Simulation summary

Crystal, Space group, Case, Method, Remark, Result
amorphous Al2O3 with 7.2 OH per nm², -, "reaction O-[C4H12NSi]* + MoF6 → O-MoF5* + [C4H12NSi]F at a full inhibitor layer of bis(dimethylamino)dimethylsilane (bound by SiMe2(NMe2)2 + H* → SiC4H12N* + C2H7N; 1.8 per nm²), less one molecule per cell,, 1.11 nm² cell, gas at 10 Pa", transition-state theory on rev-vdW-DF2//r2SCAN+rVV10, "not checked against measurements; from a constrained structure, not a true saddle; one patch of a glass that a learned potential made; other bonds change too; the slab has a lower form; with estimated vibrations", "log10 of the net rate per site in s⁻¹, ignoring competing reactions (250 °C) -2.7; log10 of the net rate per site in s⁻¹, ignoring competing reactions (400 °C) -2.3; log10 of the net rate per site in s⁻¹, ignoring competing reactions (550 °C) -2.0"
oxidative attack of H2O2 on the Si–Ge bond of the Si(GeH3)2F–GeH3 cluster model of SiGe in water, -, "microsolvated by 3 additional H2O, c(etchant) = 1 mol/L, oxidation in multiple steps", ωB97M-V/SMD//B3LYP-D4, this method missed its lab check; the change with temperature is unreliable; ωB97M-V's barriers for Ge and SiGe are far above those from measured etch rates, "Gibbs energy barrier at 80 °C (largest rise from the reactants or any minimum reached first) 99.7 kJ/mol; log10 of the Eyring rate per bond in s⁻¹ (80 °C, 1 mol/L of etchant) -1.9"
"molybdenum cluster containing 5 atoms, supported on titanium(0001)", -, "lowest-lying isomer found, unreacted with the support", r2SCAN+rVV10, this method missed its lab check; rests on an intact structure that is metastable against reacting with the surface; the slab's magnetism may be an artefact, energy to detach one atom as an isolated adatom 0.90 eV; energy to split into adsorbed clusters of 3 and 2 atoms 1.17 eV
bare Ru(0001) slab, -, "(cyclopentadienyl)tris(dimethylamido)hafnium adsorbed on a full inhibitor layer of 1,2,4-triazole (bound by triazole → C2H3N3*; 3.8 per nm²), 1.57 nm² supercell", transition-state theory on rev-vdW-DF2//r2SCAN+rVV10, not checked against measurements; with estimated vibrations, Arrhenius activation energy of molecular desorption (250 °C) 0.65 eV; log10 of the rate constant of molecular desorption in s⁻¹ (150 °C) 11.4; log10 of the rate constant of molecular desorption in s⁻¹ (250 °C) 12.9
Si-I, -, "Ge_Si–C_i center, charge +1, spin 1/2, about Cs symmetry, nucleus: C with 3 Si at 1.77 to 1.85 Å, part of the defect and with the most spin", DFT-HSE06, "sensitive to the k-mesh; rough, as it's sensitive to the k-mesh", isotropic ¹³C hyperfine coupling a 58.9 MHz; axial ¹³C hyperfine coupling b (A∥ = a + 2b) 50.3 MHz
"Hf0.5Zr0.5O2 (polar orthorhombic, Pca2_1) co-doped with La on 3.12% and Ga on 3.12% of cation sites, with charge-compensating vacancies on 1.56% of the O sublattice", -, "zero stress, one Hf15Zr15LaGaO63 special quasirandom structure (SQS)", DFT-PBEsol, not checked against measurements, mean optical permittivity 5.31
As2Se3, "C2/m, monoclinic", "Sb_Se, Wyckoff position 4i, 3-fold coordinated by As, average bond length 2.58 Å", DD-RSH-CAM, may be too deep; this method missed its lab check, transition level above valence band (+1/-1) 0.35 eV; transition level below conduction band (+1/-1) 0.59 eV
AlMe2Cl on the clean (110) surface of molybdenum, -, "non-dissociative adsorption, θ = 0.89 nm⁻²", r2SCAN+rVV10, "this method missed its lab check; at best metastable, as a reacted form is lower in r2SCAN+rVV10", adsorption energy (against half a free [AlMe2Cl]2 molecule) -1.59 eV
HCN_ads → CN_ads + H_ads on aluminum-terminated Al3Ta(110), -, -, optB88-vdW//rev-vdW-DF2, the same calculation in rev-vdW-DF2 missed its lab check, activation barrier from the adsorbed reactant 1.13 eV; energy of the transition state relative to the gas-phase reactant -0.19 eV
ZnTe, F-43m, "intrinsic stacking fault on (111), under 3% compressive strain along the plane's normal, counting the work against that constant stress", HSE06 on r2SCAN geometries, -, step in an electron's potential energy across the fault (going towards the cation face) -0.020 eV
an isolated pair of neutral Ti and Te atoms, -, "lowest electronic state found, head-on collision, by centre-of-mass energy", scalar-relativistic CCSD(T), not checked against measurements, distance of closest approach (at 3000 eV) 0.4256 Å
dissociative attachment process e + SbBr2 → Br + SbBr⁻ in the gas phase, -, -, r2SCAN-D4//ωB97X-D3(BJ), not checked against measurements, thermochemical threshold energy at 0 K 1.24 eV
gas-phase dissociation ZnCp⁺ → Zn⁺ + Cp, -, -, ωB97M-V//ωB97X-D3(BJ), not checked against measurements, dissociation energy at 0 K 2.61 eV
one H trapped in an O vacancy in amorphous InGaZnO4, -, "q = +1, H–Zn = 1.87 Å, H–In = 1.87 Å, nearest O at 2.81 Å from H", DFT-r2SCAN, a learned potential made the glass; this method's wavenumbers just missed their lab check, highest harmonic wavenumber of H 1410 cm-1; Bader charge of H -0.45 e
Cl on O's site in amorphous In-Ga-Zn oxide (In:Ga:Zn = 1:3:6), -, "at an O site originally bonded to Ga at 1.83 Å, Zn at 1.94 Å, Zn at 1.94 Å, Zn at 2.40 Å", DD-PBE0, a learned potential made the glass; not checked against measurements; one site in one model; includes a lasting rearrangement of the glass, transition level below conduction band (+1/-1) -0.26 eV
amorphous ternary oxide containing indium and gallium in a mole ratio of 1 to 1, -, "O atom (bonded to 3 In and 1 Ga at 2.11 to 2.22 Å), quenched structure 2, no defects", r2SCAN with semicore states, such values missed their lab check; a learned potential made the glass, quadrupole coupling C_Q of ¹⁷O 3.67 MHz